DFT results

When ZrMoO5 (C2/c) is calculated with CHGNet 0.3.0+D3(BJ) (machine-learned potential), the isotropic shear modulus μ (Hill approximation) is 20.40 GPa, the E$_{Hill}$ is 52.86 GPa, the ν (Hill average) is 0.296, the speed of sound (longitudinal, polycrystalline) is 4.250 km/s, the polycrystalline shear wave velocity is 2.290 km/s and the θ$_{D}$ from the mean sound velocity is 300.2 K. We ran hybrid DFT (HSE06) on Mn$_{2}$FeGa (F-43m, #216) (remark: doubtful: it includes the strain energy of another functional's geometry) and found that its E$_{f}$ is 0.48 eV/atom. We ran DFT (r2SCAN) on vanadium incorporated on the manganese sublattice in hexagonal MnCoGe (1 in 12) and found that its length of lattice vector a is 4.070 Å, its lattice parameter c is 5.301 Å, its mean dopant-site bond length (CN = 14) is 2.689 Å and its relative change in volume per atom is -0.364 %. We ran SG4 on Au7CuAl2 (I4/mmm) (remark: doubtful: it includes the strain energy of another functional's geometry) and found that its E$_{f}$ is -0.15 eV/atom. We ran LAK on Pd6AlCd (P4/mmm) and found that its electronic DOS in a window of about ±0.4 eV centered on the Fermi energy is 0.708 states/eV per atom. We ran DFT (PBEsol) on Ba substituting for Rb (site 1 of 2) in Rb2GeF6 (P63mc) (1 in 8) (remark: doubtful: the cell isn't fully relaxed) and found that its cell spin magnetic moment is 0.440 Bohr magnetons and its largest local spin magnetic moment μ$_{spin}$ is 0.119 Bohr magnetons. When As$_{4}$TeS$_{5}$ (Cm, #8) is calculated with DFT (LDA), the direction-averaged hole mass m$_{h}$ (harmonic mean) is 0.469 m0. We ran hybrid DFT (HSE06) on the Ta$_{8}$Ir (110) surface (I4/mmm, #139) (6.8 Å film) and found that its electron work function is 4.94 eV.